Calculated properties

Formula, Space group, Method, Remark, Result
orthorhombic HTeO3, Pna21, r2SCAN, -, r2SCAN band gap without spin-orbit coupling 3.10 eV
monoclinic Sc5PTe5, C2/m, r2SCAN+rVV10, -, density of states at the Fermi level 0.45 per eV per atom
Pd2CuGe4, R-3m, r2SCAN, -, R(450 nm) 65 %; R(550 nm) 67 %; R(633 nm) 65 %; R(650 nm) 66 %
monoclinic MnCeNa2Se4, P2/m, HSE06, -, theoretical minimum direct band gap 1.27 eV
monoclinic Ag2VO8P2, P21/c, r2SCAN+U, -, elastic constant C11 130 GPa; elastic constant C12 53.9 GPa; elastic constant C13 52.5 GPa; elastic constant C22 77.4 GPa; elastic constant C23 49.5 GPa; elastic constant C33 177 GPa
triclinic C32H32N2O4S4, P-1, r2SCAN+rVV10, -, mean C Bader volume 9.2 Å³; mean H Bader volume 6.7 Å³; mean O Bader volume 18.6 Å³; mean N Bader volume 11.5 Å³; mean S Bader volume 24.5 Å³
cubic ScTl2LiCl6, Fm-3m, r2SCAN+rVV10, -, Pugh's ratio B/G 1.90; longitudinal sound velocity vL 3.48 km s⁻¹; vt 1.93 km s⁻¹; Debye-averaged speed of sound 2.15 km s⁻¹; θD 221 K; minimum lattice thermal conductivity κ_min 0.49 W/m·K
tetragonal CuNi15Co4, P4/mmm, r2SCAN, -, ΔEf 0.0 eV atom⁻¹
triclinic C9H10EuNO12, P-1, r2SCAN+rVV10, -, Vzz(N) -8.29 ×10²¹ V/m²; quadrupole asymmetry parameter for nitrogen 0.27; unsigned quadrupole coupling constant (QCC) of N 4.10 MHz; highest pure quadrupole resonance frequency of nitrogen 3.35 MHz
orthorhombic ZrEuS3, Pnma, r2SCAN, -, ΔEf -2.1 eV atom⁻¹
TlVSbI6, P312, r2SCAN+U+rVV10, -, unsigned quadrupole coupling constant (QCC) of I 556 MHz; highest pure quadrupole resonance frequency of iodine 150 MHz
tetragonal Zn3IrLa2Ge4, P-4m2, r2SCAN, -, "plasma frequency 3.89 eV; rms band velocity at the Fermi level 5.01 ×10⁵ m/s; electrical resistivity times electron MFP 17.9 ×10⁻¹⁶ Ω m²; ħω_p,min 3.17 eV; highest plasma frequency ωp in any direction 4.20 eV; ρλ along the most favorable axis 15.9 ×10⁻¹⁶ Ω m²"
tetragonal Bi4Au5Pd, I4, r2SCAN, "metallic, and in good metals electrons carry most of the heat", Pugh's ratio B/G 6.02; longitudinal sound velocity vL 2.71 km s⁻¹; vt 1.00 km s⁻¹; Debye-averaged speed of sound 1.14 km s⁻¹; θD 119 K; minimum lattice thermal conductivity κ_min 0.32 W/m·K
monoclinic Au2Na3KAs2, Pm, r2SCAN, -, ΔEf -0.6 eV atom⁻¹
tetragonal Mo4V3Ti, P4/mmm, r2SCAN, -, ε2 at 0.5 eV excluding the intraband (Drude) term 62; ε2 at 0.75 eV excluding the intraband (Drude) term 41; ε2 at 1 eV excluding the intraband (Drude) term 26; ε2 at 1.25 eV excluding the intraband (Drude) term 25; ε2 at 1.5 eV excluding the intraband (Drude) term 27; ε2 at 2 eV excluding the intraband (Drude) term 28
Y2HfCu4Ge4, Immm, r2SCAN, -, elastic constant C11 220 GPa; elastic constant C12 87.9 GPa; elastic constant C13 60.6 GPa; elastic constant C22 193 GPa; elastic constant C23 62.6 GPa; elastic constant C33 234 GPa